DFT results

reduced-density amorphous SiO$_{2}$, one Kr atom by transition-state theory on rev-vdW-DF2 on r²SCAN+rVV10 geometries (remark: not checked against measurements; the glass is a bond-switching model; uncertain by an order of magnitude or more; a real film may be far more permeable) → log₁₀[P/(mol m⁻¹ s⁻¹ Pa⁻¹)] for the dilute gas at 200 °C, 5-cell median -16.7, log₁₀[P/(mol m⁻¹ s⁻¹ Pa⁻¹)] for the dilute gas at 400 °C, 5-cell median -15.8, log₁₀[P/(mol m⁻¹ s⁻¹ Pa⁻¹)] for the dilute gas at 900 °C, 5-cell median -14.9
Si$_{4}$O$_{5}$N$_{2}$ (amorphous), one NH3 molecule by transition-state theory on PBE0-D3(BJ) on r²SCAN+rVV10 geometries (remark: not checked against measurements; a learned potential made the glass; may hold only below about 10^-3 Pa; uncertain by an order of magnitude or more; a real film may be far more permeable; in some cells a lower path may be missing, or one of the path's saddles is unconfirmed, so the barrier may be too low) → log₁₀[P/(mol m⁻¹ s⁻¹ Pa⁻¹)] for the dilute gas at 25 °C, 5-cell median -33.9
hydrogenated amorphous carbon (a-C:H) with 36% H (modelled as C96H54), one N2 molecule by transition-state theory on r²SCAN on r²SCAN+rVV10 geometries (remark: not checked against measurements; the glass is a bond-switching model; for the intact gas, which may also react with the glass; uncertain by an order of magnitude or more; a real film may be far more permeable) → log₁₀[P/(mol m⁻¹ s⁻¹ Pa⁻¹)] for the dilute gas at 25 °C, 5-cell median -52.0, log₁₀[P/(mol m⁻¹ s⁻¹ Pa⁻¹)] for the dilute gas at 200 °C, 5-cell median -38.4, log₁₀[P/(mol m⁻¹ s⁻¹ Pa⁻¹)] for the dilute gas at 400 °C, 5-cell median -31.4
porous organosilicate glass (SiCOH) with a CH3:Si ratio of 2:3 (Si$_{27}$C$_{18}$O$_{45}$H$_{54}$ model), one HCl molecule, at the bottleneck of one simulation cell, centered 3.06 Å from the nearest atom of the unperturbed glass, shortest guest–host contact H···H 2.10 Å by transition-state theory on r²SCAN+rVV10 (remark: not checked against measurements; the glass is a bond-switching model; a lower path may be missing; the top is approximate, as no saddle converged; uncertain by an order of magnitude or more; a real film may be far more permeable) → log10 of that cell's dilute-gas permeability in mol/(m s Pa) at 200 °C -11.3, log10 of that cell's dilute-gas permeability in mol/(m s Pa) at 400 °C -11.8
amorphous SiO$_{2}$ with one OH group per six Si atoms (Si$_{36}$O$_{75}$H$_{6}$ model), one HF molecule, one amorphous cell, at its Si13O13 ring bottleneck, nearest atom 2.08 Å from the center in the gas-free matrix, minimum penetrant–matrix distance H–O 1.59 Å by transition-state theory on r²SCAN+rVV10 (remark: not checked against measurements; the glass is a bond-switching model; may hold only below about 10^1 Pa; uncertain by an order of magnitude or more; a real film may be far more permeable) → log10 of that cell's dilute-gas permeability in mol/(m s Pa) at 25 °C -15.4
Si$_{40}$O$_{40}$N$_{18}$C$_{10}$H$_{14}$ model of amorphous SiOCN with 11 at.% hydrogen, one H2O molecule, at the bottleneck of one simulation cell, within a ring of 7 Si, 2 N and 5 O, centered 1.33 Å from the nearest atom of the unperturbed glass, shortest contact H···O 1.40 Å by transition-state theory on r²SCAN+rVV10 (remark: not checked against measurements; the glass is a bond-switching model; may hold only below about 10^1 Pa; for the intact gas, which may also react with the glass; uncertain by an order of magnitude or more; a real film may be far more permeable) → log10 of that cell's dilute-gas permeability in mol/(m s Pa) at 25 °C -28.4
Si$_{2}$N$_{2}$O (amorphous), one N2 molecule by transition-state theory on r²SCAN on r²SCAN+rVV10 geometries (remark: not checked against measurements; a learned potential made the glass; for the intact gas, which may also react with the glass; uncertain by an order of magnitude or more; a real film may be far more permeable) → log₁₀[P/(mol m⁻¹ s⁻¹ Pa⁻¹)] for the dilute gas at 25 °C, 5-cell median -96.7, log₁₀[P/(mol m⁻¹ s⁻¹ Pa⁻¹)] for the dilute gas at 200 °C, 5-cell median -66.6, log₁₀[P/(mol m⁻¹ s⁻¹ Pa⁻¹)] for the dilute gas at 400 °C, 5-cell median -51.4, log₁₀[P/(mol m⁻¹ s⁻¹ Pa⁻¹)] for the dilute gas at 900 °C, 5-cell median -35.9
Si$_{32}$P$_{4}$O$_{74}$ model of phosphosilicate glass with one phosphorus atom per eight silicon atoms, one HCl molecule by transition-state theory on r²SCAN on r²SCAN+rVV10 geometries (remark: not checked against measurements; the glass is a bond-switching model; may hold only below about 10^5 Pa; for the intact gas, which may also react with the glass; uncertain by an order of magnitude or more; a real film may be far more permeable; in some cells a lower path may be missing) → log₁₀[P/(mol m⁻¹ s⁻¹ Pa⁻¹)] for the dilute gas at 25 °C, 5-cell median -39.4
amorphous organosilicate dielectric (SiCOH) averaging 0.33 methyl groups per silicon atom (simulated as Si$_{30}$C$_{10}$O$_{55}$H$_{30}$), one CO molecule by transition-state theory on rev-vdW-DF2 on r²SCAN+rVV10 geometries (remark: not checked against measurements; the glass is a bond-switching model; uncertain by an order of magnitude or more; a real film may be far more permeable; in some cells the gas only turns or shifts at the saddle, or the top is approximate, as no saddle converged, or a lower path may be missing) → log₁₀[P/(mol m⁻¹ s⁻¹ Pa⁻¹)] for the dilute gas at 25 °C, 5-cell median -23.7, log₁₀[P/(mol m⁻¹ s⁻¹ Pa⁻¹)] for the dilute gas at 200 °C, 5-cell median -20.4, log₁₀[P/(mol m⁻¹ s⁻¹ Pa⁻¹)] for the dilute gas at 400 °C, 5-cell median -18.6
hydrogenated amorphous silicon carbonitride (SiCN:H) with 21% H (modelled as Si46N32C26H28), one CH4 molecule, at one cell's bottleneck, in a ring of 8 Si, 4 C and 4 N atoms, centred 1.51 Å from the nearest atom of the undisturbed glass, closest contact H to H 1.81 Å by transition-state theory on r²SCAN+rVV10 (remark: not checked against measurements; the glass is a bond-switching model; for the intact gas, which may also react with the glass; uncertain by an order of magnitude or more; a real film may be far more permeable) → log10 of that cell's dilute-gas permeability in mol/(m s Pa) at 25 °C -58.7, log10 of that cell's dilute-gas permeability in mol/(m s Pa) at 200 °C -42.7, log10 of that cell's dilute-gas permeability in mol/(m s Pa) at 400 °C -34.5
CH$_{2}$-bridged OSG (SiCOH) with CH$_{2}$ at 25% of the bridging sites (modeled as Si$_{32}$C$_{16}$O$_{48}$H$_{32}$), one Ar atom, at the diffusion bottleneck of one supercell, ring containing 11 Si, 3 C and 8 O, centred 0.89 Å from the nearest atom of the undistorted network, closest approach Ar···H 2.37 Å by transition-state theory on r²SCAN+rVV10 (remark: not checked against measurements; the glass is a bond-switching model; uncertain by an order of magnitude or more; a real film may be far more permeable) → log10 of that cell's dilute-gas permeability in mol/(m s Pa) at 200 °C -26.3, log10 of that cell's dilute-gas permeability in mol/(m s Pa) at 400 °C -22.7
hydrogenated a-Si containing 10 atomic percent hydrogen (represented by H$_{12}$Si$_{108}$), one H2O molecule by transition-state theory on rev-vdW-DF2 on r²SCAN+rVV10 geometries (remark: not checked against measurements; a learned potential made the glass; may hold only below about 10^4 Pa; for the intact gas, which may also react with the glass; uncertain by an order of magnitude or more; a real film may be far more permeable; in some cells the gas is partly an ion, which semilocal DFT favours, or a lower path may be missing, or what the saddle joins is unconfirmed, or one of the path's saddles is unconfirmed, so the barrier may be too low) → log₁₀[P/(mol m⁻¹ s⁻¹ Pa⁻¹)] for the dilute gas at 25 °C, 5-cell median -58.3
non-crystalline SiC hydrogenated to 42 at.% H (cell formula Si$_{40}$C$_{44}$H$_{60}$), one triplet O2 molecule, bottleneck site of one supercell, within a ring formed by 9 Si and 9 C atoms, centred 1.55 Å from the closest atom of the undistorted network, shortest contact O···H = 1.79 Å by transition-state theory on r²SCAN+rVV10 (remark: not checked against measurements; the glass is a bond-switching model; the search can miss sites where the gas takes an electron or reacts; uncertain by an order of magnitude or more; a real film may be far more permeable) → log10 of that cell's dilute-gas permeability in mol/(m s Pa) at 25 °C -42.3, log10 of that cell's dilute-gas permeability in mol/(m s Pa) at 200 °C -32.3, log10 of that cell's dilute-gas permeability in mol/(m s Pa) at 400 °C -27.2
Nb$_{2}$O$_{5}$ (amorphous), one Ne atom, one amorphous cell, at its Nb7O7 ring bottleneck, nearest atom 1.17 Å from the center in the gas-free matrix, minimum penetrant–matrix distance Ne–O 2.35 Å by transition-state theory on r²SCAN+rVV10 (remark: not checked against measurements; a learned potential made the glass; bonds of the glass change; the top is approximate, as no saddle converged; uncertain by an order of magnitude or more; a real film may be far more permeable) → log10 of that cell's dilute-gas permeability in mol/(m s Pa) at 25 °C -27.6, log10 of that cell's dilute-gas permeability in mol/(m s Pa) at 200 °C -22.4, log10 of that cell's dilute-gas permeability in mol/(m s Pa) at 400 °C -19.8
sp²-bonded a-BN, one H2 molecule, passing through the bottleneck of one cell (ring of 8 B and 8 N), centred 2.03 Å from the nearest atom of the undeformed glass, tightest contact H to B at 2.16 Å by transition-state theory on r²SCAN+rVV10 (remark: not checked against measurements; the glass is a bond-switching model; for the intact gas, which may also react with the glass; uncertain by an order of magnitude or more; a real film may be far more permeable) → log10 of that cell's dilute-gas permeability in mol/(m s Pa) at 25 °C -23.1, log10 of that cell's dilute-gas permeability in mol/(m s Pa) at 200 °C -19.4, log10 of that cell's dilute-gas permeability in mol/(m s Pa) at 400 °C -17.5
Si$_{22}$C$_{22}$O$_{33}$H$_{66}$ supercell representing low-k OSG (SiCOH) with one terminal methyl per Si, one NH3 molecule by transition-state theory on r²SCAN+rVV10 (remark: not checked against measurements; the glass is a bond-switching model; uncertain by an order of magnitude or more; a real film may be far more permeable; in some cells what the saddle joins is unconfirmed, or the barrier is only a lower bound for its path, or a lower path may be missing, or one of the path's saddles is unconfirmed, so the barrier may be too low, or the top is approximate, as no saddle converged, or the gas only turns or shifts at the saddle) → log₁₀[P/(mol m⁻¹ s⁻¹ Pa⁻¹)] for the dilute gas at 25 °C, 5-cell median -15.5, log₁₀[P/(mol m⁻¹ s⁻¹ Pa⁻¹)] for the dilute gas at 200 °C, 5-cell median -15.3, log₁₀[P/(mol m⁻¹ s⁻¹ Pa⁻¹)] for the dilute gas at 400 °C, 5-cell median -15.1